| formula | space group | method | result |
|---|---|---|---|
| V4MgC2Sb | P-6m2 | DFT-LDA | N(E) within ~0.2 eV of EF 0.781 states/eV per atom |
| SrBa2PbTeSe3 | Pm | HSE06 hybrid DFT | mean atomic volume 35 Å³/atom |